Computed values

Formula & Space group & Theory & Result \\
\hline
calcium carbonate-IIIb & P-1 & r2SCAN meta-GGA & Bader partial charge averaged over Ca sites 1.67 e; Bader partial charge averaged over C sites 2.37 e; Bader partial charge averaged over O sites -1.34 e \\
Sr6BiAs2I3 & C2/m & r²SCAN+rVV10 & Bader partial charge averaged over Sr sites 1.44 e; Bader partial charge averaged over Bi sites -1.95 e; Bader partial charge averaged over As sites -2.04 e; Bader partial charge averaged over I sites -0.87 e \\
Rh4SiZn2Zr & P4/mmm & r2SCAN meta-GGA & Bader partial charge averaged over Zr sites 1.72 e; Bader partial charge averaged over Rh sites -0.78 e; Bader partial charge averaged over Zn sites 0.35 e; Bader partial charge averaged over Si sites 0.69 e \\
Bi7Li3S12 & C2/m & r2SCAN meta-GGA & Bader partial charge averaged over Li sites 0.91 e; Bader partial charge averaged over Bi sites 1.36 e; Bader partial charge averaged over S sites -1.02 e \\
ordered Pt3In0.5Ga0.5 & P4/mmm & r2SCAN meta-GGA & Bader partial charge averaged over Pt sites -0.36 e; Bader partial charge averaged over In sites 1.14 e; Bader partial charge averaged over Ga sites 1.00 e \\
Ca4IrPd & C2/c & r2SCAN meta-GGA & Bader partial charge averaged over Ca sites 1.20 e; Bader partial charge averaged over Ir sites -2.35 e; Bader partial charge averaged over Pd sites -2.45 e \\
Cu14PdPt & Amm2 & r2SCAN meta-GGA & Bader partial charge averaged over Pd sites -0.31 e; Bader partial charge averaged over Pt sites -0.66 e; Bader partial charge averaged over Cu sites 0.07 e \\
Ca6FGa2N & Fm-3m & r2SCAN meta-GGA & Bader partial charge averaged over Ca sites 1.31 e; Bader partial charge averaged over Ga sites -2.44 e; Bader partial charge averaged over N sites -2.04 e; Bader partial charge averaged over F sites -0.94 e \\
Cl8MnNaSn2 & P2/m & r²SCAN+U+rVV10 & Bader partial charge averaged over Na sites 0.89 e; Bader partial charge averaged over Mn sites 1.48 e; Bader partial charge averaged over Sn sites 1.50 e; Bader partial charge averaged over Cl sites -0.67 e \\
CoIn2Se4 & I-42m & r²SCAN+rVV10 & Bader partial charge averaged over Co sites 0.79 e; Bader partial charge averaged over In sites 1.12 e; Bader partial charge averaged over Se sites -0.76 e \\
O6SeSr3 & R-3 & r2SCAN meta-GGA & Bader partial charge averaged over Sr sites 1.61 e; Bader partial charge averaged over Se sites 2.91 e; Bader partial charge averaged over O sites -1.29 e \\
ZrNiRhZn & F-43m & r2SCAN meta-GGA & Bader partial charge averaged over Zr sites 1.63 e; Bader partial charge averaged over Ni sites -0.56 e; Bader partial charge averaged over Rh sites -1.18 e; Bader partial charge averaged over Zn sites 0.11 e \\